{"compound": "In3Al2PAs4", "space_group": "R3m", "method": "r2SCAN", "orientationally averaged effective hole mass (harmonic average) [m₀]": 0.169}